{"formula": "MnCaGe", "sg": "P4/nmm", "xc": "r2SCAN + SOC", "Mn orbital moment for magnetization along the c axis [Bohr magnetons]": 0.015, "Mn orbital moment for magnetization along the a axis [Bohr magnetons]": 0.013}
{"formula": "MnSc3C4", "sg": "Immm", "xc": "r2SCAN + SOC", "Mn orbital moment for magnetization along the a axis [Bohr magnetons]": 0.000, "m_orb(Mn) for M ∥ [0 0.04 1] [Bohr magnetons]": 0.011}
{"formula": "In2PdCo2Sc5", "sg": "P4/mbm", "xc": "r2SCAN + SOC", "Co orbital moment for magnetization along the c axis [Bohr magnetons]": 0.029}
{"formula": "ScCoNi", "sg": "Imma", "xc": "r2SCAN + SOC", "Sc orbital moment for magnetization along the c axis [Bohr magnetons]": -0.007}